DFT results

1. alpha-moly disilicide (I4/mmm), dilute Pt impurity: DFT (r2SCAN) (remark: it replaces Mo) enthalpy of solution at saturation 2.29 eV, change in volume on solute incorporation 2.3 Å³ per solute atom
2. Sr-Ni-Sn compound SrNi4Sn2 (I4/mcm), dilute Au impurity: DFT (r2SCAN) (remark: it replaces Ni) enthalpy of solution at saturation 0.93 eV, change in volume on solute incorporation 9.7 Å³ per solute atom
3. FeSi-type cobalt monosilicide, dilute Sr impurity: DFT (r2SCAN) (remark: it replaces Si) enthalpy of solution at saturation 6.23 eV, change in volume on solute incorporation 18.6 Å³ per solute atom
4. B31 nickel monosilicide, dilute Sb impurity: DFT (r2SCAN) (remark: it replaces Si) enthalpy of solution at saturation 1.35 eV, change in volume on solute incorporation 10.0 Å³ per solute atom
5. C40 tantalum digermanide, dilute B-for-Ge substitution (B_{Ge}): DFT (r2SCAN) enthalpy of solution at saturation 2.71 eV, change in volume on solute incorporation -8.0 Å³ per solute atom
6. tetragonal pentatungsten trisilicide, dilute Ca impurity: DFT (r2SCAN) (remark: it replaces W) enthalpy of solution at saturation 2.14 eV, change in volume on solute incorporation 7.5 Å³ per solute atom
7. Ti2AlC MAX phase (P63/mmc), dilute Cr solute: DFT (r2SCAN) (remark: it replaces Ti) enthalpy of solution at saturation 0.94 eV, change in volume on solute incorporation -6.1 Å³ per solute atom, solute magnetic moment 1.6 μB
8. zirconium tin telluride ZrSnTe (P4/nmm), dilute Mn impurity: DFT (r2SCAN) (remark: it replaces Sn) enthalpy of solution at saturation 0.47 eV, change in volume on solute incorporation -7.9 Å³ per solute atom, solute magnetic moment 4.1 μB
9. europium(III) oxyiodide (EuOI) (P4/nmm), dilute Al impurity: r2SCAN+rVV10 (remark: it replaces Eu) enthalpy of solution at saturation 1.62 eV, change in volume on solute incorporation -6.4 Å³ per solute atom
10. FeB-type titanium monosilicide (Pnma), dilute Pt impurity: DFT (r2SCAN) (remark: it replaces Si) enthalpy of solution at saturation 1.41 eV, change in volume on solute incorporation 7.2 Å³ per solute atom
11. Ti5Si3 (P63/mcm), dilute Ge solute: DFT (r2SCAN) (remark: it replaces Si) enthalpy of solution at saturation 0.00 eV, change in volume on solute incorporation 1.6 Å³ per solute atom
12. Heusler Co2MnSi (Fm-3m), dilute V solute: DFT (r2SCAN) (remark: it replaces Mn) enthalpy of solution at saturation -0.11 eV, change in volume on solute incorporation 2.2 Å³ per solute atom, solute magnetic moment -0.2 μB
13. L10 IrMn (P4/mmm), dilute Au impurity: DFT (r2SCAN) (remark: it replaces Ir) enthalpy of solution at saturation 0.40 eV, change in volume on solute incorporation 5.2 Å³ per solute atom
14. titanium niobium nitride TiNbN2 (P4/mmm), dilute Pd impurity: DFT (r2SCAN) (remark: it replaces Nb) enthalpy of solution at saturation 2.35 eV, change in volume on solute incorporation 2.6 Å³ per solute atom
15. ε-Cu3Sn (Pmmn), dilute Al impurity: DFT (r2SCAN) (remark: it replaces Sn) enthalpy of solution at saturation 0.10 eV, change in volume on solute incorporation -7.3 Å³ per solute atom
16. titanium nickel antimonide Ti5NiSb3 (P63/mcm), dilute Cr impurity: DFT (r2SCAN) (remark: it replaces Ni) enthalpy of solution at saturation 0.88 eV, change in volume on solute incorporation 1.4 Å³ per solute atom
17. molybdenum selenide Mo9Se11 (P63/m), dilute Cu impurity: DFT (r2SCAN) (remark: it replaces Mo) enthalpy of solution at saturation 1.18 eV, change in volume on solute incorporation -0.7 Å³ per solute atom
18. GeSiTi (C2/c), dilute Nb impurity: DFT (r2SCAN) (remark: it replaces Ti) enthalpy of solution at saturation -0.15 eV, change in volume on solute incorporation 1.4 Å³ per solute atom
19. D023 MnPd3 (I4/mmm), dilute Co impurity: DFT (r2SCAN) (remark: it replaces Pd) enthalpy of solution at saturation 0.17 eV, change in volume on solute incorporation -3.0 Å³ per solute atom, solute magnetic moment 2.3 μB
20. C49-titanium disilicide, dilute Y impurity: DFT (r2SCAN) (remark: it replaces Ti) enthalpy of solution at saturation 1.56 eV, change in volume on solute incorporation 14.4 Å³ per solute atom
21. Nb3Se4 (P63/m), dilute Si solute: DFT (r2SCAN) (remark: it replaces Se) enthalpy of solution at saturation 1.40 eV, change in volume on solute incorporation -3.1 Å³ per solute atom
22. zirconium tantalum ruthenium silicide Zr2TaRu5Si2 (P4/mbm), dilute W impurity: DFT (r2SCAN) (remark: it replaces Ta) enthalpy of solution at saturation 0.61 eV, change in volume on solute incorporation -1.4 Å³ per solute atom
23. cobalt nickel silicide Co7NiSi16 (Fm-3m), dilute In impurity: DFT (r2SCAN) (remark: it replaces Si) enthalpy of solution at saturation 1.72 eV, change in volume on solute incorporation 10.6 Å³ per solute atom
24. tantalum nickel boride Ta3Ni20B6 (Fm-3m), dilute Se impurity: DFT (r2SCAN) (remark: it replaces Ta) enthalpy of solution at saturation 1.05 eV, change in volume on solute incorporation 1.1 Å³ per solute atom